## ordered Mg0.25Zn0.75Se (No. 215), Sb at the Mg position, atomically ordered alloy
r2SCAN with HSE06 band edges results
remark: such peaks were too low in GaN
vertical emission energy for radiative hole capture by the 0 state: 1.29 eV